Q: What does r2SCAN give for an O atom (bonded to 1 In and 2 Ga; 3.73 Å from the defect) at an O vacancy holding two H (charge 0; as two H on metals; the missing O was bonded to 2 In, 1 Ga and 1 Zn; nearest metals In at 2.0 Å, Ga at 2.3 Å, In at 2.5 Å, Zn at 2.5 Å and Zn at 3.4 Å) in amorphous InGaZnO4 of low density (4.75 g/cm³) (remark: such values missed their lab check; a learned potential made the glass)?
A: The ¹⁷O NMR quadrupolar coupling parameter C_Q is 4.90 MHz and the electric-field-gradient (EFG) asymmetry η is 0.40.